Simulation summary

crystal & symmetry & case & method & result \\
\hline
ordered Zn$_{0.5}$Hg$_{0.5}$S$_{0.25}$Se$_{0.75}$ & P3m1 & - & vdW-DF3-opt1 & mean atomic volume 24.9 A^3/atom \\
Si1 V1 Zr1 & P4/nmm & - & HSE12 & computed band-gap energy 0.00 eV \\
NiCu2Zn & P4/mmm & - & DFT (PBEsol) & electronic density of states near the Fermi level (within about 0.2 eV) 0.282 states/eV per atom; Hill-averaged shear modulus G$_{H}$ 72.86 GPa; VRH Young's modulus 191.0 GPa; c$_{11}$ 220.6 GPa; c$_{12}$ 146.2 GPa; c$_{13}$ 138.6 GPa \\
Sc2C & P-3m1 & -1% biaxial strain in the (0001) plane & MS-PBEl & mean atomic volume 18.2 A^3/atom \\